Computed values

| Formula | System | Functional | Remark | Result |
|---|---|---|---|---|
| the gas-phase protolysis ScCp3 + N2H4 → Sc(NH2NH)Cp2 + CpH | - | PW6B95-D3(BJ)//ωB97X-D3(BJ) | the same calculation in ωB97M-V missed its lab check on transition metals' reaction enthalpies | heat of reaction ΔH at 298 K 1.0 kJ/mol |
| the gas-phase protolysis ZrCl4 + (CH3)2NNH2 → Zr(CH3N(CH3)NH)Cl3 + HCl | - | PW6B95-D3(BJ)//ωB97X-D3(BJ) | the same calculation in ωB97M-V missed its lab check on transition metals' reaction enthalpies | heat of reaction ΔH at 298 K 8.9 kJ/mol |
| gas-phase addition pathway from VOCl₃ + BCl₃ to V(BCl₂O)Cl₄ | - | PW6B95-D3(BJ)//ωB97X-D3(BJ) | not checked against measurements | heat of reaction ΔH at 298 K 28.3 kJ/mol |
| vapor-phase ligand metathesis of MoBr₄ with SiH₂Cl₂ giving MoHBr₃ and SiHBrCl₂ | - | r2SCAN-D4//ωB97X-D3(BJ) | not checked against measurements | heat of reaction ΔH at 298 K 36.5 kJ/mol |
| gas-phase ligand exchange Al(CH3CH(CH3)O)(CH3)2 + SiCl(CH3)3 → Al(CH3CH(CH3)O)(CH3)Cl + Si(CH3)4 | - | ωB97M-V//ωB97X-D3(BJ) | not checked against measurements | heat of reaction ΔH at 298 K -53.0 kJ/mol; molar Gibbs energy change on reaction at 100 °C and a pressure of 1 bar -39.7 kJ/mol; molar Gibbs energy change on reaction at 200 °C and a pressure of 1 bar -36.5 kJ/mol; molar Gibbs energy change on reaction at 300 °C and a pressure of 1 bar -33.4 kJ/mol; molar Gibbs energy change on reaction at 400 °C and a pressure of 1 bar -30.2 kJ/mol |
| gas-phase abstraction MoH2(EtCp)2 + H → MoH2(cyclo[C(CH2CH2)CHCHCHCH])(EtCp) + H2 | - | PBE0-D3(BJ)//ωB97X-D3(BJ) | the same calculation in ωB97M-V missed its lab check on transition metals' reaction enthalpies | heat of reaction ΔH at 298 K -5.7 kJ/mol |
| vapor-phase ligand metathesis of SiH₃OCH₃ with AlH₃ giving SiH₄ and AlH₂(CH₃O) | - | PW6B95-D3(BJ)//ωB97X-D3(BJ) | not checked against measurements | heat of reaction ΔH at 298 K -55.3 kJ/mol |
| gas-phase reaction CH2CNCCH → CH2CN + CHC | - | optB88-vdW//PBE0-D3(BJ) | not checked against measurements | ΔH_rxn at 298 K 374.2 kJ/mol |
| gas-phase abstraction reaction of Nb(CH₃)₃Cl₂ with CH₃ to give Nb(CH₂)(CH₃)₂Cl₂ and CH₄ | - | CCSD(T)//ωB97X-D3(BJ) | the same calculation in ωB97M-V missed its lab check on transition metals' reaction enthalpies; a species has a lower, rearranged form | heat of reaction ΔH at 298 K -30.0 kJ/mol |
| vapor-phase ligand metathesis of MoH(O)₂Cl with BH₃ giving MoH₂(O)₂ and BH₂Cl | - | ωB97M-V//ωB97X-D3(BJ) | not checked against measurements | heat of reaction ΔH at 298 K 47.2 kJ/mol; molar Gibbs energy change on reaction at 100 °C and a pressure of 1 bar 44.8 kJ/mol; molar Gibbs energy change on reaction at 200 °C and a pressure of 1 bar 44.3 kJ/mol; molar Gibbs energy change on reaction at 300 °C and a pressure of 1 bar 43.9 kJ/mol; molar Gibbs energy change on reaction at 400 °C and a pressure of 1 bar 43.5 kJ/mol |
| gas-phase CH₃OH activation by IrCl(CO)₃ through oxidative addition to yield IrH(CH₃O)Cl(CO)₃ | - | ωB97M-V//ωB97X-D3(BJ) | this method missed its lab check on transition metals' reaction enthalpies | heat of reaction ΔH at 298 K 48.7 kJ/mol; molar Gibbs energy change on reaction at 100 °C and a pressure of 1 bar 110.9 kJ/mol; molar Gibbs energy change on reaction at 200 °C and a pressure of 1 bar 127.7 kJ/mol; molar Gibbs energy change on reaction at 300 °C and a pressure of 1 bar 144.3 kJ/mol; molar Gibbs energy change on reaction at 400 °C and a pressure of 1 bar 160.8 kJ/mol |
| gas-phase reaction Hf(CH3CH(CH3)O)4 + SiH3NHSiH3 → Hf(CH3CH(CH3)O)3(N(SiH3)2) + CH3CH(CH3)OH | second reactant: a molecular model of an imide bridge; surface modeled: silicon nitride | r2SCAN-D4//ωB97X-D3(BJ) | not checked against measurements | heat of reaction ΔH at 298 K 38.8 kJ/mol |
| the gas-phase ligand exchange MoH2(O)Cl2 + BH3 → MoH3(O)Cl + BH2Cl | - | PBE0-D3(BJ)//ωB97X-D3(BJ) | not checked against measurements | heat of reaction ΔH at 298 K -12.2 kJ/mol |
| gas-phase abstraction Sc(N(CH₃)₂)3 + CH₃ → Sc(CH₃NCH₂)(N(CH₃)₂)2 + CH₄ | - | r2SCAN-D4//ωB97X-D3(BJ) | the same calculation in ωB97M-V missed its lab check on transition metals' reaction enthalpies | heat of reaction ΔH at 298 K -96.7 kJ/mol |
| SiH₃N(CH₃)₂ + CH₃CH(CH₃)OH → SiH₃OCH(CH₃)₂ + HN(CH₃)₂ (gas-phase protonolysis) | - | PBE0-D3(BJ)//ωB97X-D3(BJ) | - | heat of reaction ΔH at 298 K -37.4 kJ/mol |
| the gas-phase reaction Ru(C2H5)Cp(CO)2 + Si(O)(OSiH3)2 → Ru(OSi(OSiH3)2(CH2CH3))Cp(CO)2 | second reactant: a molecular model of a silanone, which is an Si=O; surface modeled: silica | PBE0-D3(BJ)//ωB97X-D3(BJ) | not checked against measurements | heat of reaction ΔH at 298 K -211.4 kJ/mol |
| Ga(C₂H₅)(NH₂)₂ + NH₃ → Ga(NH₂)₃ + C₂H₆ (gas-phase protonolysis) | - | PBE0-D3(BJ)//ωB97X-D3(BJ) | - | heat of reaction ΔH at 298 K -42.3 kJ/mol |
| gas-phase addition pathway from OsO₄ + SiH₂Cl₂ to OsO₃(SiH₂ClO)Cl | - | CCSD(T)//ωB97X-D3(BJ) | not checked against measurements | heat of reaction ΔH at 298 K 56.2 kJ/mol |
| Al(CH₃)I₂ + HI → AlI₃ + CH₄ (gas-phase protonolysis) | - | CCSD(T)//ωB97X-D3(BJ) | - | heat of reaction ΔH at 298 K -134.1 kJ/mol |
| gas-phase reaction Rh(EtCp)(CO)2 + CH₃ ⟶ Rh(cyclo[C(CHCH₃)CHCHCHCH])(CO)₂ + CH₄, an abstraction | - | PW6B95-D3(BJ)//ωB97X-D3(BJ) | the same calculation in ωB97M-V missed its lab check on transition metals' reaction enthalpies | heat of reaction ΔH at 298 K -82.5 kJ/mol |
| SiH₂IN(CH₃)₂ + HI → SiHI₂N(CH₃)₂ + H₂ (gas-phase protonolysis) | - | ωB97M-V//ωB97X-D3(BJ) | - | heat of reaction ΔH at 298 K -66.0 kJ/mol; molar Gibbs energy change on reaction at 100 °C and a pressure of 1 bar -57.3 kJ/mol; molar Gibbs energy change on reaction at 200 °C and a pressure of 1 bar -55.0 kJ/mol; molar Gibbs energy change on reaction at 300 °C and a pressure of 1 bar -52.9 kJ/mol; molar Gibbs energy change on reaction at 400 °C and a pressure of 1 bar -50.9 kJ/mol |
| the gas-phase insertion Si(CH3)4 + SiCl2 → CH3Si(CH3)2SiCl2CH3 | - | ωB97M-V//ωB97X-D3(BJ) | - | heat of reaction ΔH at 298 K -142.4 kJ/mol; molar Gibbs energy change on reaction at 100 °C and a pressure of 1 bar -86.1 kJ/mol; molar Gibbs energy change on reaction at 200 °C and a pressure of 1 bar -70.1 kJ/mol; molar Gibbs energy change on reaction at 300 °C and a pressure of 1 bar -54.1 kJ/mol; molar Gibbs energy change on reaction at 400 °C and a pressure of 1 bar -38.1 kJ/mol |
| gas-phase abstraction reaction of VOCl₃ with SiCl₃ to give VOCl₂ and SiCl₄ | - | r2SCAN-D4//ωB97X-D3(BJ) | the same calculation in ωB97M-V missed its lab check on transition metals' reaction enthalpies | heat of reaction ΔH at 298 K -90.6 kJ/mol |
| the gas-phase protolysis Ti(NH2)F3 + NH3 → Ti(NH2)2F2 + HF | - | PW6B95-D3(BJ)//ωB97X-D3(BJ) | the same calculation in ωB97M-V missed its lab check on transition metals' reaction enthalpies | heat of reaction ΔH at 298 K 98.1 kJ/mol |